transition-state theory on r2SCAN+rVV10 predicts that the reaction Hf(MeCp)2Me(OMe) → Hf(MeCp)2(OMe)* + Me* (Hf(MeCp)2Me(OMe) = methoxo(methyl)bis(methylcyclopentadienyl)hafnium) at a full inhibitor layer of pyridine (bound by pyridine → C5H4N* + ½ H2; 4.7 per nm²), less one molecule per cell, on bare W(110) (1.48 nm² cell, gas at 10 Pa) (remark: not checked against measurements; with estimated vibrations) has a log10 of the prefactor of the reaction from the adsorbed state in s⁻¹ (250 °C) of 9.7 and a log10 of the rate constant of the reaction from the adsorbed state in s⁻¹ (250 °C) of -7.0. transition-state theory on r2SCAN+rVV10 gives the reaction Ru(tmm)(CO)3 → Ru(tmm)(CO)2* + CO (Ru(tmm)(CO)3 = tricarbonyl(trimethylenemethane)ruthenium) at a full inhibitor layer of butylphosphonic acid (bound by BuPO3H2 + OH* → PC4H10O3* + H2O; 5.4 per nm²) on a-Al2O3 (7.2 OH/nm²) (lateral cell area 1.11 nm², under 10 Pa of gas) (remark: not checked against measurements; a structure isn't fully relaxed; a surface atom is drawn up, over an unknown barrier; from a constrained structure, not a true saddle; one patch of a glass that a learned potential made; the reference layer relaxed to a lower form; the slab has a lower form; with estimated vibrations) a log10 of the prefactor of the reaction from the adsorbed state in s⁻¹ (250 °C) of 13.4 and a log10 of the rate constant of the reaction from the adsorbed state in s⁻¹ (250 °C) of -136.1. transition-state theory on r2SCAN+rVV10 predicts that the reaction HfCp(NMe2)3 → Hf(C5H5)(NMe2)2* + NMe2* (HfCp(NMe2)3 = (cyclopentadienyl)tris(dimethylamido)hafnium) at a full inhibitor layer of trimethylamine (bound by NMe3 → C3H8N* + ½ H2; 3.2 per nm²), less one molecule per cell, on bare Ru(0001) (1.57 nm² cell, gas at 10 Pa) (remark: not checked against measurements; an unconfirmed saddle; the inhibitors move aside, over an unknown barrier; with estimated vibrations) has a log10 of the prefactor of the reaction from the adsorbed state in s⁻¹ (250 °C) of 8.4 and a log10 of the rate constant of the reaction from the adsorbed state in s⁻¹ (250 °C) of -7.1. transition-state theory on r2SCAN+rVV10 gives the reaction O-H* + HfCp2Cl2 → O-Hf(C5H5)2Cl* + HCl (HfCp2Cl2 = dichlorobis(cyclopentadienyl)hafnium) at a full inhibitor layer of acetylacetone (enol) (bound by Hacac + OH* → C5H7O2* + H2O; 3.3 per nm²), less one molecule per cell, on a-HfO2 (6.7 OH/nm²) (lateral cell area 1.19 nm², under 10 Pa of gas) (remark: not checked against measurements; a higher saddle may lie on the way; from a constrained structure, not a true saddle; one patch of a glass that a learned potential made; the true top may be higher; with estimated vibrations) a log10 of the prefactor of the reaction from the adsorbed state in s⁻¹ (250 °C) of 13.4 and a log10 of the rate constant of the reaction from the adsorbed state in s⁻¹ (250 °C) of -16.1. transition-state theory on r2SCAN+rVV10 gives the reaction Ru(tmm)(CO)3 → Ru(tmm)(CO)2* + CO (Ru(tmm)(CO)3 = tricarbonyl(trimethylenemethane)ruthenium) at a full inhibitor layer of butyltrihydroxysilane (bound by Si(nBu)(OH)3 + NH2* → SiC4H11O3* + NH3; 3.4 per nm²) on NH2/NH-terminated amorphous Si3N4 (4.3 NH2/nm², 4.3 NH/nm²) (lateral cell area 1.16 nm², under 10 Pa of gas) (remark: not checked against measurements; from a constrained structure, not a true saddle; its edge-sharing tetrahedra may be unusually reactive; one patch of a glass that a learned potential made; the slab has a lower form; with estimated vibrations) a log10 of the prefactor of the reaction from the adsorbed state in s⁻¹ (250 °C) of 13.5 and a log10 of the rate constant of the reaction from the adsorbed state in s⁻¹ (250 °C) of -29.0. transition-state theory on r2SCAN+rVV10 gives the reaction [C5H13O2Si]* + Ru(chd)(CO)3 → [C5H13O2Si]Ru(chd)(CO)2* + CO (Ru(chd)(CO)3 = tricarbonyl(1,3-cyclohexadiene)ruthenium) at a full inhibitor layer of trimethoxy(propyl)silane (bound by Si(nPr)(OMe)3 + H* → SiC5H13O2* + CH4O; 2.8 per nm²), less one molecule per cell, on a-SiO2 (4.1 OH/nm²) (lateral cell area 1.45 nm², under 10 Pa of gas) (remark: not checked against measurements; an unconfirmed saddle; one patch of a glass that a learned potential made; the slab has a lower form; with estimated vibrations) a log10 of the prefactor of the reaction from the adsorbed state in s⁻¹ (250 °C) of 12.6 and a log10 of the rate constant of the reaction from the adsorbed state in s⁻¹ (250 °C) of -5.3. transition-state theory on r2SCAN+rVV10 predicts that the reaction Mo(NtBu)2(NMe2)2 → Mo(NtBu)(NMe2)2* + NtBu* (Mo(NtBu)2(NMe2)2 = bis(tert-butylimido)bis(dimethylamido)molybdenum) at a full inhibitor layer of bis(dimethylamino)dimethylsilane (bound by SiMe2(NMe2)2 → SiC6H17N2* + ½ H2; 2.0 per nm²) on bare Mo(110) (1.54 nm² cell, gas at 10 Pa) (remark: not checked against measurements; from a constrained structure, not a true saddle; its electronic state is in doubt; with estimated vibrations) has a log10 of the prefactor of the reaction from the adsorbed state in s⁻¹ (250 °C) of 9.5 and a log10 of the rate constant of the reaction from the adsorbed state in s⁻¹ (250 °C) of -48.9. transition-state theory on r2SCAN+rVV10 predicts that the reaction Ru(PhEt)(Et-chd) → Ru(PhEt)* + Et-chd* (Ru(PhEt)(Et-chd) = (1-ethyl-1,4-cyclohexadiene)(ethylbenzene)ruthenium) at a full inhibitor layer of acetylacetone (enol) (bound by Hacac → C5H7O2* + ½ H2; 3.4 per nm²) on clean TiN(100) surface (lateral cell area 1.78 nm², under 10 Pa of gas) (remark: not checked against measurements; a surface atom is drawn up, over an unknown barrier; from a constrained structure, not a true saddle; its electronic state is in doubt; with estimated vibrations) has a log10 of the prefactor of the reaction from the adsorbed state in s⁻¹ (250 °C) of 13.9 and a log10 of the rate constant of the reaction from the adsorbed state in s⁻¹ (250 °C) of -52.0. transition-state theory on r2SCAN+rVV10 predicts that the reaction [C5H6N]* + Ru(tmm)(CO)3 → [C5H6N]Ru(tmm)(CO)2* + CO (Ru(tmm)(CO)3 = tricarbonyl(trimethylenemethane)ruthenium) at a full inhibitor layer of pyridine (bound by pyridine + H* → C5H6N*; 1.4 per nm²), less one molecule per cell, on a-TiO2 (4.1 OH/nm²) (lateral cell area 1.46 nm², under 10 Pa of gas) (remark: not checked against measurements; an unconfirmed saddle; one patch of a glass that a learned potential made; with estimated vibrations) has a log10 of the prefactor of the reaction from the adsorbed state in s⁻¹ (250 °C) of 12.7 and a log10 of the rate constant of the reaction from the adsorbed state in s⁻¹ (250 °C) of -7.3.